Calculated properties

Hf2SeTe3 [Pm] was studied in LDA, where its electronic density of states near the Fermi level (within about 0.2 eV) equals 0.202 states/eV per atom.
Sn_P in CrVO4-type O4PV [Cmcm, no. 63] (substituted fraction x = 1/6) was studied in r2SCANh (remark: not the ground state), where its calculated widest DOS gap near the Fermi level EF equals 0.981 eV, its calculated occupied-unoccupied gap equals 0.591 eV, its net magnetic moment of the simulation cell (spin only) equals 11 μ_B and its maximum site-projected spin moment equals 1.883 μ_B.